compound & symmetry & case & functional & result \\
\hline
ordered Ga$_{0.5}$Al$_{0.5}$As & P$\bar{4}$m2 & - & LDA & hole conductivity effective mass (directional harmonic mean) 0.158 mₑ \\
molybdenum diselenide & C2/m & - & rVV10 & average volume per atom 22 Å3/atom \\
ordered Y$_{2}$Si$_{2.5}$Ge$_{0.5}$ & C2/m & ε_[001] = +1%, uniaxial & LDA & DOS near E$_{F}$ (about ±0.2 eV) 0.293 states/eV per atom \\
Na$_{2}$Li$_{4}$Ac$_{2}$BiSb$_{3}$ & Cm & - & HSE06 & density 5.846 g/cc; ⟨d$_{NN}$⟩ 2.974 Å; cell length a 17.74 Å; b lattice parameter 4.805 Å; c 8.315 Å; angle β between the conventional lattice vectors a and c 117.9 deg \\